DFT results

h-yttrium indium oxide, partner: Cu(111) / r²SCAN / work of adhesion Wad on Cu(111) (r2SCAN): 0.88 J m-2 / Wad/W_coh with Cu(111) (r2SCAN): 0.28 / interface energy γ_int with the (111) face of copper from r²SCAN: 1.92 J m-2